| crystal | space group | case | theory | remark | spin population summed over all C atoms [electrons] | spin population summed over all Si atoms [electrons] |
|---|---|---|---|---|---|---|
| 4H-SiC | P63mc | vacancy of C next to a vacancy of Si, 4H polytype, charge -1, spin 1/2, on the quasi-cubic site of C and the quasi-cubic site of Si, about Cs symmetry | PBEsol on HSE06 geometries | a mean over unlike nuclei or directions | 0.93 | 0.07 |